ordered Si1.5Ge1.5N4 [Pm, No. 6]
functional: LAK
remark: doubtful: it includes the strain energy of another functional's geometry
energy of mixing from Si3N4 and Ge3N4 in the P63/m structure: 22.15 meV/atom